monoclinic Ru2CuAl6 (#12) (C2/m order) was studied in MACE-MPA-0 (machine-learned potential), where its VRH shear modulus G equals 37.97 GPa, its polycrystalline Young's modulus (Hill) equals 102.0 GPa, its maximum phonon frequency at Γ (simulation cell) equals 320.8 cm^-1, its energy relative to the ordered Immm structure equals 5.248 meV/atom, its ν (Hill average) equals 0.343 and its aggregate compressional wave velocity VP equals 5.803 km/s.
Within rigid-ion Morse (force field), rhombohedral MgGeO3 (#155) is found to have a VRH shear modulus G of 96.58 GPa, a polycrystalline Young's modulus (Hill) of 249.1 GPa, an elastic stiffness c11 of 326.7 GPa, an elastic stiffness c12 of 139.3 GPa, an elastic stiffness c13 of 110.9 GPa and an elastic stiffness c33 of 401.6 GPa.
ScZn3AlO6 (R3m) was studied in SevenNet-0 (machine-learned potential), where its VRH shear modulus G equals 52.07 GPa, its polycrystalline Young's modulus (Hill) equals 140.3 GPa, its elastic stiffness c11 equals 225.0 GPa, its elastic stiffness c12 equals 123.3 GPa, its elastic stiffness c13 equals 105.5 GPa and its elastic stiffness c33 equals 258.8 GPa.
Within r²SCAN, tetragonal HfCrN (#129) (remark: doubtful) is found to have a VRH shear modulus G of 131.5 GPa, a polycrystalline Young's modulus (Hill) of 338.6 GPa, an elastic stiffness c44 of 76.06 GPa, a ν (Hill average) of 0.287, an aggregate compressional wave velocity VP of 6.203 km/s and a vt (polycrystal) of 3.389 km/s.
Within GGA-PBEsol, In6N4PAs (P3m1) is found to have a VRH shear modulus G of 34.72 GPa, a polycrystalline Young's modulus (Hill) of 92.85 GPa, an elastic stiffness c11 of 141.9 GPa, an elastic stiffness c12 of 72.48 GPa, an elastic stiffness c13 of 65.40 GPa and an elastic stiffness c33 of 166.1 GPa.
Within SevenNet-l3i5 (machine-learned potential), Sr2ScO3F (P4/nmm) is found to have a VRH shear modulus G of 41.29 GPa, a polycrystalline Young's modulus (Hill) of 107.9 GPa, an elastic stiffness c11 of 150.4 GPa, an elastic stiffness c12 of 64.82 GPa, an elastic stiffness c13 of 62.08 GPa and an elastic stiffness c33 of 157.9 GPa.
Within PET-OMat-S (machine-learned potential), cubic BaPt4Ag (#216) is found to have a VRH shear modulus G of 23.08 GPa, a polycrystalline Young's modulus (Hill) of 65.05 GPa, an elastic stiffness c11 of 152.4 GPa, an elastic stiffness c12 of 102.3 GPa, an elastic stiffness c44 of 21.84 GPa and a ν (Hill average) of 0.409.
Within PET-OMat-S (machine-learned potential), rhombohedral Lu2CoCuO6 (#148) is found to have a VRH shear modulus G of 35.29 GPa, a polycrystalline Young's modulus (Hill) of 96.39 GPa, an elastic stiffness c11 of 242.3 GPa, an elastic stiffness c12 of 153.0 GPa, an elastic stiffness c13 of 64.99 GPa and an elastic stiffness c33 of 129.6 GPa.
Within PET-MAD-S 1.6 (machine-learned potential), triclinic ordered MgSn0.75Ge0.25As2 (#1) is found to have a VRH shear modulus G of 23.30 GPa, a polycrystalline Young's modulus (Hill) of 60.92 GPa, a ν (Hill average) of 0.307, an aggregate compressional wave velocity VP of 4.408 km/s, a vt (polycrystal) of 2.324 km/s and a θD from elastic constants of 257.6 K.
Within PET-OMat-S (machine-learned potential), hexagonal CaNbB4 (#191) is found to have a VRH shear modulus G of 165.4 GPa, a polycrystalline Young's modulus (Hill) of 377.8 GPa, an elastic stiffness c11 of 456.9 GPa, an elastic stiffness c12 of 48.24 GPa, an elastic stiffness c13 of 59.17 GPa and an elastic stiffness c33 of 346.0 GPa.
Within SevenNet-0 (machine-learned potential), hexagonal MnWP2 (#194) is found to have a VRH shear modulus G of 34.88 GPa, a polycrystalline Young's modulus (Hill) of 98.25 GPa, an elastic stiffness c11 of 162.3 GPa, an elastic stiffness c12 of 152.6 GPa, an elastic stiffness c13 of 197.4 GPa and an elastic stiffness c33 of 445.6 GPa.
Within PET-MAD-S 1.6 (machine-learned potential), Mo2TiSiC4 (P3m1) is found to have a VRH shear modulus G of 64.21 GPa, a polycrystalline Young's modulus (Hill) of 173.5 GPa, an elastic stiffness c11 of 280.9 GPa, an elastic stiffness c12 of 118.5 GPa, an elastic stiffness c13 of 163.6 GPa and an elastic stiffness c33 of 309.1 GPa.